{"formula": "SiGe7", "sg": "Amm2", "case": "+2.4% shear strain between [100] and [010]", "xc": "PET-OMat-S (machine-learned potential)", "energy relative to the unstrained structure [meV atom⁻¹]": 1.445, "shearing stress (τ) [GPa]": 0.797}